aqueous [Ni(NO3)(H2O)5]⁺, octahedral, triplet, ligand bound by 1 O; ligand, in any protonation state: nitrate
functional: B3LYP-D4/C-PCM with no outer waters
highest harmonic vibrational frequency: 3823 1/cm

aqueous-phase [AsCl2(OH)2]−, disphenoidal geometry, multiplicity 1
functional: B3LYP-D4/C-PCM with no outer waters
highest harmonic vibrational frequency: 3707 1/cm